Calculated properties

According to DFT-PBEsol, ruthenium molybdenum nitride (Ru$_3$MoN$_2$) (P3m1) (lattice parameters set to Ta$_3$MoN$_2$ values) (remark: doubtful: a control may not isolate what it is meant to, or may not be quite as described) has a density of states within about 0.2 eV of the Fermi level of 0.637 states/eV per atom.